Ge, substitutional As impurity next to a substitutional Bi impurity, total magnetic moment 0 μB for q = +2 and 1 μB for q = +1 by HISS (remark: one charge is never the lowest (negative U); the pair isn't bound at some charges; from an extrapolated curve; such barriers missed their lab check, and real ones can be far lower) → classical capture barrier from the configuration-coordinate curves (electron capture at charge +2) 0.39 eV, Marcus capture barrier (electron capture at charge +2) 0.16 eV, Marcus capture barrier (hole capture at charge +1) 0.36 eV
C in Fd-3m, Cl on C's site, net spin 2 μB at charge -1 and 1 μB at charge -2 by DD-r2SCAN (remark: such barriers missed their lab check, and real ones can be far lower) → classical capture barrier from the configuration-coordinate curves (electron capture at charge -1) 0.01 eV, Marcus capture barrier (electron capture at charge -1) 0.00 eV
4H-SiC in P6₃mc, Ga substitutional on Si next to a vacancy on the Si sublattice, h-site Si next to h-site Si, N↑ − N↓ equivalent to 2 μB with defect charge -1 and 3 μB with defect charge -2 by hybrid DFT (HSE06) (remark: the same atoms are lower as another defect; the spin is unsure; may be a broken-symmetry spin state; the pair isn't bound at some charges; such barriers missed their lab check, and real ones can be far lower) → classical capture barrier from the configuration-coordinate curves (electron capture at charge -1) 1.53 eV, Marcus capture barrier (electron capture at charge -1) 1.49 eV, Marcus capture barrier (hole capture at charge -2) 2.49 eV
monoclinic HfO₂ in P2₁/c, In substitutional on Hf next to a Lu substitutional on Hf, total magnetization (μB): 1 for q = -1, 0 for q = -2, metastable minimum for q = -2 by hybrid DFT (HSE06) (remark: one charge is never the lowest (negative U); the pair isn't bound at some charges; the host also self-traps holes; from an extrapolated curve; such barriers missed their lab check, and real ones can be far lower) → classical capture barrier from the configuration-coordinate curves (hole capture at charge -2) 0.00 eV, Marcus capture barrier (hole capture at charge -2) 0.00 eV
zinc-blende SiGe, Au substitutional on Si, chemically ordered alloy, total spin moment of 1 μ_B in the 0 charge state and 0 μ_B in the -1 charge state by HISS (remark: the spin is unsure; a lower electronic state was found; from an extrapolated curve; such barriers missed their lab check, and real ones can be far lower) → classical capture barrier from the configuration-coordinate curves (electron capture at charge 0) 0.77 eV, classical capture barrier from the configuration-coordinate curves (hole capture at charge -1) 0.35 eV
beta-Si₃N₄, Hf substitutional on Si next to a vacancy on the N sublattice, N site in a shell of 3 Si, mean radius 1.73 Å, charge states 0 and -1 with net moments of 1 μB and 0 μB respectively by DD-r2SCAN (remark: such barriers missed their lab check, and real ones can be far lower) → classical capture barrier from the configuration-coordinate curves (electron capture at charge 0) 2.41 eV, Marcus capture barrier (electron capture at charge 0) 2.17 eV, Marcus capture barrier (hole capture at charge -1) 2.34 eV
HfZrO₄ in Pc, Al substitutional on Hf, total magnetic moment 2 μB for q = +1 and 1 μB for q = 0 by HISS (remark: the same atoms are lower as another defect; the host also self-traps holes; such barriers missed their lab check, and real ones can be far lower) → classical capture barrier from the configuration-coordinate curves (hole capture at charge 0) 0.02 eV, Marcus capture barrier (hole capture at charge 0) 0.02 eV
cubic Y₂O₃ in Ia3̄, Ni substitutional on Y, Y site with 6 O ligands, mean bond length 2.28 Å, net spin moment 2 μB when the charge is -1 and 1 μB when it is -2, metastable geometry at charge -2 by HISS (remark: a lower electronic state was found; a real capture probably passes through an excited state; one vibration describes it poorly; such barriers missed their lab check, and real ones can be far lower) → classical capture barrier from the configuration-coordinate curves (electron capture at charge -1) 0.17 eV, Marcus capture barrier (electron capture at charge -1) 0.11 eV
ZnSe, vacancy on the Zn sublattice, total magnetization (μB): 0 for q = 0, 1 for q = -1, metastable minimum for q = -1 by HISS (remark: one vibration describes it poorly; such barriers missed their lab check, and real ones can be far lower) → classical capture barrier from the configuration-coordinate curves (electron capture at charge 0) 0.00 eV
Si, substitutional Au impurity next to a substitutional Ga impurity, total magnetic moment 1 μB for q = -1 and 0 μB for q = -2 by hybrid DFT (HSE06) (remark: from an extrapolated curve; such barriers missed their lab check, and real ones can be far lower) → classical capture barrier from the configuration-coordinate curves (hole capture at charge -2) 1.78 eV
cassiterite (SnO₂), Cd substitutional on Sn, total magnetic moment 2 μB for q = 0 and 1 μB for q = -1 by DFT (r2SCAN) (remark: the carrier changes its orbital on the way; from an extrapolated curve; such barriers missed their lab check, and real ones can be far lower) → classical capture barrier from the configuration-coordinate curves (electron capture at charge 0) 0.39 eV
GaN, vacancy on the Ga sublattice next to interstitial H, total magnetic moment 1 μB for q = +1 and 2 μB for q = 0 by HISS (remark: the spin is unsure; may be a broken-symmetry spin state; the carrier's state changes on the way, so the curve is extrapolated; from an extrapolated curve; such barriers missed their lab check, and real ones can be far lower) → classical capture barrier from the configuration-coordinate curves (electron capture at charge +1) 2.00 eV
A-type La₂O₃, Si substitutional on La, total magnetization (μB): 1 for q = 0, 0 for q = -1, metastable minimum for q = 0 by DD-r2SCAN (remark: one charge is never the lowest (negative U); the host also self-traps holes; such barriers missed their lab check, and real ones can be far lower) → classical capture barrier from the configuration-coordinate curves (hole capture at charge -1) 1.66 eV, Marcus capture barrier (hole capture at charge -1) 1.45 eV
GaAs, Tc substitutional on Ga, total magnetic moment 1 μB for q = +1 and 0 μB for q = 0 by hybrid DFT (HSE06) (remark: such barriers missed their lab check, and real ones can be far lower) → classical capture barrier from the configuration-coordinate curves (hole capture at charge 0) 0.01 eV, Marcus capture barrier (hole capture at charge 0) 0.01 eV
argutite (GeO₂), Mo substitutional on Ge, total magnetic moment 0 μB for q = +2 and 1 μB for q = +1 by hybrid DFT (HSE06) (remark: such barriers missed their lab check, and real ones can be far lower) → classical capture barrier from the configuration-coordinate curves (electron capture at charge +2) 0.86 eV, Marcus capture barrier (electron capture at charge +2) 1.16 eV, classical capture barrier from the configuration-coordinate curves (hole capture at charge +1) 0.01 eV, Marcus capture barrier (hole capture at charge +1) 0.02 eV
beta-Ga₂O₃, S substitutional on O next to a vacancy on the Ga sublattice, CN(Ga site) = 4 O at 1.84 Å on average, CN(O site) = 3 Ga at 1.91 Å on average, total moment 1 μ_B in the -2 charge state and 0 μ_B in the -3 charge state by hybrid DFT (HSE06) (remark: one charge is never the lowest (negative U); such barriers missed their lab check, and real ones can be far lower) → classical capture barrier from the configuration-coordinate curves (electron capture at charge -2) 0.02 eV, Marcus capture barrier (electron capture at charge -2) 0.02 eV
bixbyite In2O3 in Ia-3, vacancy of In next to interstitial F, on the In site with 6 O neighbours at a mean 2.19 Å, net spin 2 μB at charge 0 and 1 μB at charge -1 by DD-r2SCAN (remark: the same atoms are lower as another defect; one charge is never the lowest (negative U); such barriers missed their lab check, and real ones can be far lower) → classical capture barrier from the configuration-coordinate curves (electron capture at charge 0) 0.08 eV
alpha-quartz SiO₂, P substitutional on Si next to a native O interstitial, total magnetization (μB): 1 for q = 0, 0 for q = -1, metastable minimum for q = -1 by HISS (remark: such barriers missed their lab check, and real ones can be far lower) → classical capture barrier from the configuration-coordinate curves (electron capture at charge 0) 1.15 eV, Marcus capture barrier (electron capture at charge 0) 1.15 eV, Marcus capture barrier (hole capture at charge -1) 1.07 eV
MgO, Pt substitutional on Mg, total magnetic moment 1 μB for q = -1 and 0 μB for q = -2 by hybrid DFT (HSE06) (remark: the carrier changes its orbital on the way; one vibration describes it poorly; such barriers missed their lab check, and real ones can be far lower) → classical capture barrier from the configuration-coordinate curves (electron capture at charge -1) 0.36 eV, Marcus capture barrier (electron capture at charge -1) 0.15 eV, Marcus capture barrier (hole capture at charge -2) 1.26 eV
monoclinic ZrO2 in P21/c, As on O's site, on the O site with 3 Zr neighbours at a mean 2.09 Å, net spin 0 μB at charge +5 and 1 μB at charge +4, in a metastable form at charge +4 by DD-r2SCAN (remark: it has rearranged away from the named sites; one charge is never the lowest (negative U); from an extrapolated curve; such barriers missed their lab check, and real ones can be far lower) → classical capture barrier from the configuration-coordinate curves (electron capture at charge +5) 1.05 eV
AlN, Sb substitutional on N, total magnetic moment 0 μB for q = 0 and 1 μB for q = -1 by hybrid DFT (HSE06) (remark: from an extrapolated curve; such barriers missed their lab check, and real ones can be far lower) → classical capture barrier from the configuration-coordinate curves (electron capture at charge 0) 0.29 eV, Marcus capture barrier (electron capture at charge 0) 0.29 eV
monoclinic InGaZnO₄ in P2/m, Li substitutional on Zn next to a N substitutional on O, ordered cation arrangement, at the O site with 2 Ga and 2 Zn nearest neighbours, mean distance 1.99 Å, net magnetization 1 μB in charge state +3 and 2 μB in charge state +2, metastable structure in charge state +2 by DD-r2SCAN (remark: one charge is never the lowest (negative U); such barriers missed their lab check, and real ones can be far lower) → classical capture barrier from the configuration-coordinate curves (hole capture at charge +2) 0.43 eV
α-Al2O3 in R-3c, interstitial Ta, net spin 2 μB at charge -1 and 1 μB at charge -2, in a metastable form at charge -1 by DD-r2SCAN (remark: one charge is never the lowest (negative U); such barriers missed their lab check, and real ones can be far lower) → classical capture barrier from the configuration-coordinate curves (electron capture at charge -1) 0.65 eV, Marcus capture barrier (electron capture at charge -1) 0.57 eV
bixbyite Sc₂O₃, N substitutional on O, total magnetic moment 1 μB for q = +2 and 0 μB for q = +1 by DD-r2SCAN (remark: such barriers missed their lab check, and real ones can be far lower) → classical capture barrier from the configuration-coordinate curves (electron capture at charge +2) 2.10 eV, Marcus capture barrier (electron capture at charge +2) 1.55 eV, classical capture barrier from the configuration-coordinate curves (hole capture at charge +1) 0.20 eV, Marcus capture barrier (hole capture at charge +1) 0.20 eV
ZnO, In substitutional on Zn next to a vacancy on the O sublattice, total magnetization (μB): 0 for q = +3, 1 for q = +2, metastable minimum for q = +2 by HISS (remark: one charge is never the lowest (negative U); the pair isn't bound at some charges; one vibration describes it poorly; from an extrapolated curve; such barriers missed their lab check, and real ones can be far lower) → classical capture barrier from the configuration-coordinate curves (electron capture at charge +3) 0.15 eV, Marcus capture barrier (electron capture at charge +3) 0.02 eV, Marcus capture barrier (hole capture at charge +2) 0.00 eV